First-principles data

## Sr2Pt6SiB [R-3m]
r2SCAN results
Pt 5d PDOS per atom integrated over occupied states: 9.1
centroid of the occupied Pt 5d PDOS (E$_{F}$ = 0): -3.29 eV
Si 3p PDOS per atom integrated over occupied states: 3.0
centroid of the occupied Si 3p PDOS (E$_{F}$ = 0): -4.15 eV
B 2p PDOS per atom integrated over occupied states: 2.8
centroid of the occupied B 2p PDOS (E$_{F}$ = 0): -4.73 eV